amorphous InGaZnO$_{4}$ quenched at 3 K/ps, O atom (bonded to 2 In and 1 Ga; 4.00 Å from the defect) at interstitial H (charge -1; as a hydroxyl; nearest metals Ga at 2.4 Å, Ga at 2.4 Å, Zn at 2.5 Å, In at 3.1 Å and In at 3.2 Å) by HSE06 on r2SCAN geometries (remark: such values missed their lab check; a learned potential made the glass; metals trap two of the electrons, and in HSE06 such forms are almost never as stable as charge +1; includes a lasting rearrangement of the glass) => C_Q (e²qQ/h) of ¹⁷O 4.15 MHz